Computed values

DFT-r2SCAN gives the (101) surface of CeMnAsO (P4/nmm) (ending in Ce over MnO) an outer atoms move out from slab middle (Ce) of -0.23 Å.